r2SCAN gives Cu3Sn intermetallic (Pm-3m, No. 221) a density ρ of 9.15 g/cc, an energy relative to competing phases of 74 meV/atom, an atomization energy per atom of 3.66 eV atom⁻¹ and a total density of states (TDOS) at EF of 0.27 per eV per atom. When Cu3Sn (phase not stated) is measured, the density is 8.9 g/cm³ (298 K).
r2SCAN gives interstitial helium in hafnium gallium carbide Hf10Ga3C6 (Pm, No. 6) an E_bind (single He interstitial) of -1.08 eV, a ΔV on adding one He atom of 6.1 Å³ and a net spin moment change of the simulation cell after inserting one helium atom of 0.68 μ_B.